With SCAN, we obtain for TaHf2TiO8 (P2, no. 3) a magnetic moment of 0.08 μB/atom.
Calculations on GeSi2N4 (P2_1/m, no. 11) (-3.6% biaxial strain in the (001) plane) with PBEsol0 yield a theoretical lowest direct bandgap of 5.970 eV.
With PET-OMat-S (machine-learned potential), we obtain for VW3Si8 (C2/m, no. 12) (remark: without LO-TO splitting) a top zone-centre optical mode of 428 cm⁻¹.
With GW (G0W0 from PBE), we obtain for TiSiO4 (F-43m) a theoretical energy band gap of 6.93 eV.
With PBEsol, we obtain for Ti2RuBiO6 (R3, no. 146) an average volume per atom of 11.3 Å^3/atom.
Calculations on Mo2SeTe3 (P3m1) (-0.8% uniaxial strain along [0001]) with GW (G0W0 from PBEsol) yield a theoretical energy band gap of 0.89 eV.
With MACE-MPA-0 (machine-learned potential), we obtain for NiTaHf2Si4 (Pm, no. 6) a B0 of 164 GPa.
With PBEsol, we obtain for MoBaS4 (I4_1/a, no. 88) (-3% uniaxial strain along [001]) a mh* (harmonic average over directions) of 1.105 m_0, a strain energy Es of 2.657 meV per atom and a longitudinal stress in uniaxial tension (+) or compression (−) of -0.971 GPa.
With r2SCAN, we obtain for WMoO6 (Imma) (+1.5% biaxial strain in the (001) plane) a direction-averaged in-plane stress σip (positive for tension) of 6.462 GPa.
Calculations on Ni2CoFe (I-4m2, no. 119) with PBE yield a mean density of states in a window of roughly ±0.2 eV centred on EF of 1.061 states/eV per atom, a mean Fermi speed of 2.476 10⁵ m/s, a DOS spin polarization near EF of -69.20 %, a maximum spin magnetic moment on a single atom of 2.679 Bohr magnetons, an intraband plasma frequency ωp (isotropic average) of 5.774 eV and an ab-plane unscreened plasma frequency of 5.748 eV.
With LDA, we obtain for O3-CrNaO2 (-2% uniaxial strain along [1-100]) (remark: not the ground state) a maximum spin magnetic moment on a single atom of 2.993 Bohr magnetons, a strain energy Es of 3.536 meV per atom and a longitudinal stress in uniaxial tension (+) or compression (−) of -5.817 GPa.
Calculations on TaNb2N3 (P21/m) (+2% uniaxial strain along [001], other dimensions held) with r2SCAN yield an average nearest-neighbor distance of 2.199 Å, a distance from nitrogen to the closest atom in its first coordination shell of 2.175 Å and a largest N–ligand distance in the first coordination shell of 2.326 Å.
With PET-MAD-S 1.6 (machine-learned potential), we obtain for In4CuAu3 (P2/m, no. 10) (remark: doubtful: it relaxed to a cell whose proportions differ from the given one's by over 8%) a B0 of 66 GPa.
Calculations on Na2Ga2SSe3 (P3m1) with SevenNet-0 (machine-learned potential) (remark: doubtful: it includes the strain energy of another functional's geometry) yield a formation enthalpy of -0.22 eV per atom.
With PBE+U, we obtain for PtCoLiO4 (Imma, no. 74) a maximum spin magnetic moment on a single atom of 0.000 Bohr magnetons.
Calculations on LiInO (P4_222, no. 93) (at 4 GPa) with PBE yield a volumetric change of -7.080 %.